Formula	Symmetry	Case	Theory	Calculated band gap [eV]	measured
Co4Ni2Al3In3	I4/mmm	-	HISS	0.00	-
NiSc	Pm$\bar{3}$m	-	BEEF-vdW	0.00	-
tungsten(VI) oxide	P2$_{1}$/c	+2.4% shear, axes [001] and [010]	HSE06	3.05	unstrained WO3 (phase not stated): band gap = 2.8 eV (orthorhombic)
Lu4TeS5	Pm	-	DD-RSH-CAM	1.79	-
AlGaNP	P3m1	+3% uniaxial deformation along [0001]	mBJ	0.00	-
Cl$_{2}$CuRb	P4/nmm	-	HSE06	3.18	-
AlAsGaN	R3m	-	HISS	0.00	-
BaMgAl3	I-4m2	-	HISS	0.00	-
rock-salt TiN	Fm-3m	-2.4% biaxial strain in the (111) plane	HISS	0.00	unstrained TiN (rock-salt (B1), Fm-3m): band gap = 0 eV (a metal, no gap)
Ti2Ru3P2	R3m	-	GGA-PBEsol	0.32	-
AsCaMgSbSr	Cmc2$_{1}$	-	HSE06	1.60	-
ordered SnSe$_{0.5}$S$_{1.5}$	R$\bar{3}$m	(0001) biaxial strain, ε = -2.4%	DD-r²SCANH	1.84	-